DFT results

germanium, carbon–nitrogen defect pair (CGe–NGe), at the measured lattice, charge 0, spin 1/2, about C3v symmetry, nucleus: Ge with 4 Ge at 2.44 to 2.50 Å, 3.88 Å from the atom with the most spin, mean of 6 alike | hybrid DFT (HSE06) (remark: the isotropic part lacks core polarization) | smallest-magnitude principal value of the ⁷³Ge hyperfine tensor: -3.10 MHz | ⁷³Ge A-tensor principal component (second largest in magnitude): -3.22 MHz | ⁷³Ge principal hyperfine coupling constant (largest in magnitude): -4.58 MHz